Within r²SCAN+rVV10, orthorhombic Cs4PbSBr4 (space group Pmm2) is found to have an energy of formation of -1.74 eV/atom.

Within r2SCAN, HoAu3 (space group Pmmn) is found to have an energy of formation of -0.79 eV/atom.